formula, space group, case, theory, remark, result
a C dangling bond (backed by three Si) near the interface of SiO2 on the polar faces of 4H-SiC, -, "0.8 Å into the 4H-SiC from interface 2, the C face, (000-1), of 4H-SiC against SiO2, total charge 0, reaction: C• + H2 → C-H + H", RPBE, one path at one site in one model; the products have a lower arrangement; the same calculation in HSE06 missed its lab check, activation energy of the reverse reaction 0.01 eV; reaction energy 0.11 eV
"MeNH2 adsorbed on Si(100)-(2×1), with one OH and one H on each dimer, and every OH on the same side of the row", -, "undissociated, 0.85 molecules/nm²", rev-vdW-DF2//r2SCAN+rVV10, not checked against measurements, binding energy to the surface (negative if bound) -0.80 eV
Cl substituting for Ni at the metastable form of the coincidence interface of Si-terminated NiSi2(111) with N-terminated TiN(111), -, "A = 0.88 nm² per solute, coincidence lattice of 7:12 surface meshes, azimuthal rotation 10.9°, TiN strained by -2.8% and -2.8%", RPBE, "not checked against measurements; an idealized interface, with no sites tried inside the TiN; the clean interface may be only metastable; the solute relaxes over 1 Å off that site", energy of the solute at its most stable segregation site minus that on a substitutional site in bulk NiSi2 -3.80 eV
5-atom Co cluster on bare β-Si3N4(0001), -, "most stable structure located, not reacted with the substrate", r2SCAN+rVV10, "this method missed its lab check; the surface is metastable, as it has a lower form", E_b = [n E_adatom/slab − E_cluster/slab − (n − 1) E_slab]/n -0.14 eV; binding energy per atom relative to free atoms (positive = bound) 4.45 eV; energy cost of dividing into two surface-bound clusters with 3 and 2 atoms -0.19 eV
isolated W adatom on Ru(0001) with 25% Ni in the top layer, -, -, r2SCAN+rVV10, this method missed its lab check on metal adatoms; the added element's arrangement is assumed, adatom binding energy relative to the free atom (negative = bound) -6.851 eV
scission of surface-bound RhCl(PF3)2 into surface-bound RhCl(PF3) and PF3 on Rh(111) predosed with Si to 10.2 atoms/nm², -, 1.57 nm² of surface per periodic cell, RPBE//rev-vdW-DF2, "the surface itself rearranges; only an estimate, as no saddle converged; the clean surface's value is doubtful", "ΔΔE_TS (covered − clean, each vs. gas phase) -0.40 eV"
substitutional Ru at a site 3.6 Å below the Cu(100) surface, -, -, RPBE on rescaled rev-vdW-DF2 geometries, the same calculation in rev-vdW-DF2 missed its lab check on pure metals, "substitution energy E_sub (Ru on the Cu site, elemental solid reference states) 0.97 eV; energy of segregation from the corresponding site 5.4 Å deep to this site (negative if favorable) 0.03 eV"
cubic diamond (C), -, "interstitial gold (Au(i)), best-case growth conditions for incorporation, μ_Au = 0 eV with the elemental standard state as zero", r2SCAN with HSE06 band edges, a lower state may be missing; not converged with the cell's size; an unsure finite-size correction; the guest may have taken a host atom's site; not checked against measurements, formation energy in the +2 charge state with the Fermi level at the valence band maximum 20.49 eV
Mo, -, "carbon diffusing interstitially, path: the lowest for long-range travel", RPBE, -, E_m 1.25 eV
amorphous HfO2 with 6.7 OH/nm², -, "reaction O-H* + MoO2Cl2 → O-MoOCl2(OH)*, 1.19 nm² supercell, gas pressure 10 Pa", transition-state theory on r2SCAN+rVV10, "this method missed its lab check on sticking probabilities; a higher saddle may lie on the way; one patch of a glass that a learned potential made; the product can fall back, so it assumes a further step that takes 1 s; with estimated vibrations", "log10 of the site-normalized net reaction rate in s⁻¹ at 150 °C, with competing channels neglected -2.9; log10 of the site-normalized net reaction rate in s⁻¹ at 250 °C, with competing channels neglected -2.2; log10 of the site-normalized net reaction rate in s⁻¹ at 350 °C, with competing channels neglected -1.9; log10 of the site-normalized net reaction rate in s⁻¹ at 450 °C, with competing channels neglected -3.0"
Al vacancy on Al-terminated Cmmm Al2Ti(001), -, "ideally cut slab, most stable surface termination, lattice constants b > a", r²SCAN, not checked against measurements; uses lower magnetic states in which it wasn't relaxed; this ideal face wouldn't be stable in equilibrium, "ν_0 along [100] from the Vineyard formula 7.2 THz; abs(ν‡), imaginary mode at the transition state, along [100] 1.6 THz"
the Si adatom on Si-terminated ThSi2-type LaSi2(101), -, ideal cut, r²SCAN, "not checked against measurements; its lowest form is Si vacancy plus 2 × Si adatom; a lower path may exist; another, rearranged cut of this plane is lower; this ideal face wouldn't be stable in equilibrium", "Vineyard hopping prefactor ν across [010] 15 THz; imaginary frequency at the top of the migration barrier across [010], given as a positive number 3.6 THz"
surface reaction Al(C2H5)(ads) + H(ads) → Al(ads) + C2H6(ads) on Al-terminated Al3Ta(110), -, -, r2SCAN+rVV10//rev-vdW-DF2, this method puts whole depositions too far uphill, "reaction energy relative to isolated adsorbed species, without coadsorbate interactions -0.61 eV"
polar orthorhombic (Pca21) HfO2 with Ti on 6.25% of the cation sites, -, "(111) film at -3% biaxial strain, one quasi-random Hf30Ti2O64 cell", r2SCAN+rVV10, -, average Born effective charge of Ti 5.15 e; average Born effective charge of Hf 5.23 e; average Born effective charge of O -2.61 e
oxygen vacancy in amorphous In–Ga–Zn–O (In:Ga:Zn = 4:1:1), -, mean of O bonded to 2 In and 1 Zn, r²SCAN, a learned potential made the glass; not checked against measurements, "ΔE relative to the O-site average, q = +2 -0.40 eV"
6-cation-layer unsupported (001) slab of anatase TiO2 (space group I41/amd), -, "2×2 cell of area 57 Å², 3 O on each side replaced one-for-one with NH", r2SCAN on r2SCAN+rVV10 geometries, not checked against measurements; these methods wrongly put other TiO2 phases below rutile, energy relative to the bulk rutile (P42/mnm) phase and free NH3 and H2O at 0 K 516.7 meV per cation; total energy of the uncleaved crystal relative to that of bulk rutile (space group P42/mnm) -42.5 meV per cation
single adsorbed W atom on W(110) surface-alloyed with Ge to 25% of the top layer, -, -, PBEsol, not checked against measurements; the added element's arrangement is assumed, "hopping barrier along the easiest diffusion direction 1.050 eV; E_exch, barrier for swapping with a top-layer atom 0.221 eV"
"amorphous multicomponent oxide with In, Ga and Zn cations in a mole ratio of 2:1:1", -, "O atom (bonded to 3 In and 1 Zn; to 2 In and 1 Zn without the defect; 2.78 Å from the defect) at interstitial H (charge -1; as H on metal; nearest metals Zn at 1.7 Å, In at 1.9 Å, In at 2.6 Å, Zn at 2.7 Å and In at 3.0 Å)", LAK on r2SCAN geometries, such values missed their lab check; a learned potential made the glass; usually not the lowest form at this charge, C_Q(¹⁷O) 3.31 MHz
amorphous InGaZnO4 with 6.9 OH per nm², -, "Cl atom (bonded to Mo) of intact adsorbed MoO2Cl2, coverage 0.86 per nm²", PBEsol ΔSCF on r2SCAN+rVV10 geometries, "not checked against measurements; one small patch, and a learned potential made the glass; the surface is metastable, as it has a lower form; partly dissociated, with a bond stretched by over 18%; at best metastable, as a reacted form is lower; a bond of the surface opens", ΔE_B(Cl 2p3/2) relative to Mo-bonded Cl in MoO2Cl2 gas -3.10 eV
gamma-InSe, -, interstitial oxygen (O(i)), r2SCAN+rVV10, -, d_NN(O–In) at q = 0 2.03 angstrom
β-Ga2O3, C2/m, "vacancy–fluorine defect pair (V(O)–F(O)), charge +1, on the O site with 3 Ga at 1.84 to 1.94 Å, atom: F with 3 Ga at 2.05 to 2.12 Å and 1 O at 2.62 Å, part of the defect", HSE06 ΔSCF on r2SCAN geometries, "such values missed their lab check, which had only other elements", F 1s core-level shift with respect to F_O in the +1 charge state -0.59 eV
calcium copper silicide (CaCu2Si2), I4/mmm, "Fuchs–Sondheimer p = 0, no grain-boundary scattering, averaged over orientations", PBEsol + a Boltzmann size-effect model, not checked against measurements; its bulk resistivity comes from a calculation that missed its lab check, electrical resistivity at T = 295 K for a square cross-section interconnect line with 5 nm width 32.5 μΩ cm; electrical resistivity at T = 295 K for a square cross-section interconnect line with 10 nm width 20.4 μΩ cm; electrical resistivity at T = 295 K for a square cross-section interconnect line with 20 nm width 14.2 μΩ cm; electrical resistivity at T = 295 K for a square cross-section interconnect line with 50 nm width 10.6 μΩ cm
an isolated pair of neutral Al and Rb atoms, -, "lowest electronic state found, head-on collision, by centre-of-mass energy", scalar-relativistic ωB97M-V, not checked against measurements, minimum internuclear distance at a collision energy of 1 eV 2.378 angstrom; minimum internuclear distance at a collision energy of 3 eV 2.068 angstrom; minimum internuclear distance at a collision energy of 10 eV 1.677 angstrom; minimum internuclear distance at a collision energy of 30 eV 1.353 angstrom; minimum internuclear distance at a collision energy of 100 eV 1.014 angstrom; minimum internuclear distance at a collision energy of 300 eV 0.729 angstrom
intermetallic CuAl2, I4/mcm, "free-standing [110] nanowire (d = 0.8 nm), 30-atom Al20Cu10 repeat unit", RPBE on rescaled r2SCAN geometries, -, "electronic density of states at the Fermi energy, N(E_F) 0.563 states/(eV atom)"